DFT results

Compound & Symmetry & System & Method & Density of states within about 0.4 eV of the Fermi level [states/eV per atom] \\
\hline
ZrCo₃Ni₃Ge₆ & No. 157 & neutral Ni vacancy defect, 39-atom supercell & DFT-PBEsol & 0.666 \\